Compound  Symmetry  System  Method  Remark  Result
Ag2HgSiTe4  I-4, #82  temperature: 600, bands: hse06, carriers: electrons, doping: 19  r2SCAN's bands fitted to HSE06's (with spin-orbit coupling)  -  band gap of the bands used, in HSE06 with spin-orbit coupling 0.88 eV
Sc4Zr5(01-12) slab  R-3m, #166  -  r2SCAN  -  surface energy 1.5 J/m2
PtGa2V2Te7  P63/mmc, #194  -  r2SCAN+D4  -  net magnetic moment 0.0 μB/atom
L12 ZrPt3  Pm-3m, #221  -  r2SCAN+rVV10  -  calculated band gap 0.0 eV
C20H56Br  C2  -  r2SCAN+rVV10  -  net magnetic moment 0.0 μB/atom
NiGa2S4  P-3m1  -  r2SCAN+rVV10  -  largest atomic moment 1.41 μB; magnetisation 0.00 T; lead of parallel spins over the best other order -10 meV per magnetic atom
Mg3Zr9C2N10  Cmmm, #65  -  r2SCAN  -  ratio of the second-greatest to the greatest of the three principal plasma energies 0.93; share of sunlight that a flat surface absorbs 52 %; transmittance of daylight through a film 200 nm thick 8 %; plasmonic quality −ε1/ε2 at 555 nm 0.00; reflectance at 555 nm 8 %; contrast of the reflectance between polarisations at 555 nm 1 points
SnGeSi4  P-3m1, #164  temperature: 300  Boltzmann equation in PET-MAD, on a structure that the potential relaxed and DFT didn't  -  share of the lattice thermal conductivity that is tunnelling between modes at 300 K by the Boltzmann equation in a learned potential 0.66 %; share of the heat-carrying phonons' scattering that is by four-phonon collisions at 300 K by the Boltzmann equation in a learned potential 7.4 %; free path beyond which half of the heat is carried at 300 K by the Boltzmann equation in a learned potential 136.4 nm; lattice thermal conductivity along a at 300 K by the Boltzmann equation in a learned potential 45.00 W/(m K); lattice thermal conductivity along b at 300 K by the Boltzmann equation in a learned potential 45.00 W/(m K); lattice thermal conductivity along c at 300 K by the Boltzmann equation in a learned potential 19.23 W/(m K)
ilmenite-type ZnGeO3  R-3  -  r2SCAN  -  bulk modulus 195 GPa
ZnThN2  Pnma, #62  -  HSE06  -  formation energy -1.0 eV/atom
MgHfIr2  Fm-3m, #225  -  r2SCAN  -  phonon-limited resistivity at 300 K 10 μΩ cm
Zn2NiSeO6  C2/c  -  r2SCAN+U  the magnetic order is undecided  largest atomic moment 1.68 μB; magnetisation 0.22 T; lead of parallel spins over the best other order 0.0 meV per magnetic atom